Simulation summary

ditantalum nitride (#162), Ca in solid solution, rich limits set by the pure elements or spontaneous vacancies, ignoring other compounds by optB86b-vdW on r2SCAN geometries (remark: the same calculation in r2SCAN missed its lab check) => Ta-rich equilibrium activation enthalpy of diffusion via V_Ta, with its most stable site as the zero of energy 6.22 eV, equilibrium activation energy Q for diffusion via Ta vacancies in the N-rich limit, measured from its lowest-energy site 4.68 eV
the intermediate in the aqueous cleavage of the Al-O bond of AlF2(H2O)-OAl(OH)2(H2O) (a cluster model of Al2O3) by HCl, 3 further explicit waters, etchant at 1 mol/L, its parts already together, a path on which the metal first binds the new group; at this point: with the bond whole and a new group other than water on the metal by ωB97M-V/SMD//B3LYP-D4 => Wiberg bond index of the newly formed Al–Cl bond 0.63
one HF molecule on free-standing graphene with a six-atom hole (one ring), in its physisorption well by HSE06-D3(BJ) on r2SCAN+rVV10 geometries (remark: the molecule can also react with the sheet) => max. antiparallel local moment (PAW sphere, absolute value) 0.58 Bohr magnetons, largest absolute atomic moment inside the PAW augmentation sphere 0.58 Bohr magnetons
supported Au_4 cluster on bare InP(110), lowest form found, unreacted with the surface by r2SCAN+rVV10 (remark: this method missed its lab check; rests on an intact structure that is metastable against reacting with the surface; the flat form isn't level) => per-atom dissociation energy of the supported cluster into isolated adatoms 0.58 eV, energy required to detach a single atom from the cluster onto the bare surface as an isolated adatom 0.72 eV, energy per metal atom referenced to the bulk phase of the metal 0.62 eV, binding energy per atom relative to free atoms (positive = bound) 3.20 eV, energy to split into supported clusters of 2 and 2 atoms 0.13 eV